First-principles data

At the r²SCAN-D4//ωB97X-D3(BJ) level, F atom loss from gaseous NbFCl to form NbCl (remark: not checked against measurements) shows a 0 K bond dissociation energy of 6.42 eV. At the PBE0-D3(BJ)//ωB97X-D3(BJ) level, O atom loss from gaseous RuO3F2 to form RuO2F2 (remark: not checked against measurements) shows a 0 K bond dissociation energy of 1.84 eV. According to ωB97M-V//ωB97X-D3(BJ), gas-phase Ti(SiH3)Cl3 fragmentation yielding TiCl3 and SiH3 (remark: not checked against measurements) has a 0 K bond dissociation energy of 1.60 eV. According to CCSD(T)//ωB97X-D3(BJ), the reaction Ir(NH2)(g) → Ir(g) + NH2(g) (remark: not checked against measurements) has a 0 K bond dissociation energy of 3.11 eV.